First-principles data

* low-density amorphous structure of InGaZnO4 at 4.75 grams per cubic centimetre, O atom (neighbours Zn at 1.92 Å (which has 4 O), In at 2.00 Å (4 O), In at 2.08 Å (5 O); 2.39 Å from the defect) at an O vacancy (charge +2; the missing O was bonded to 3 In; nearest metals In at 2.4 Å, In at 2.6 Å, In at 2.9 Å, Zn at 3.1 Å and In at 4.0 Å), broadening width 1 eV, energies corrected to reproduce the experimental peak in ZnO: r2SCAN with a full core hole (remark: not checked against measurements; a learned potential made the glass) peak absorption cross section at the oxygen K edge (1st peak out of 4) 0.88 Mb, O K-edge absorption cross section at the 2nd of 4 peaks 0.88 Mb, O K-edge XANES intensity at the top of peak 3 of 4 (as a cross section) 0.44 Mb, σ_peak (O K-edge, peak 4 of 4) 0.46 Mb